With HSE06, we obtain for a ruthenium dopant on a gallium site in wurtzite GaN (charge -1, spin 2, about Cs symmetry, nucleus: Ru with 4 N at 2.13 to 2.16 Å, part of the defect and with the most spin) (remark: transition-metal guests' couplings missed their lab check; the ground state is unsure; the orbital term is left out, and may be large) an isotropic HFCC of ¹⁰¹Ru of 63.9 MHz and a ¹⁰¹Ru uniaxial hyperfine parameter (A∥ − A$_{iso}$)/2 of -8.78 MHz. With optB88-vdW on rev-vdW-DF2 geometries, we obtain for an ordered monolayer of the alcohol C4H10O (R-OH → RO* + H*, R = butyl, H* on a surface anion) on bare β-Ga$_2$O$_3$(010) (4.37 molecules/nm², 3 per cell) (remark: this kind of calculation missed its lab check; such changes were mostly too negative; includes a rearrangement of the surface) a ΔΦ (vacuum level shift, no band bending) of -1.26 eV.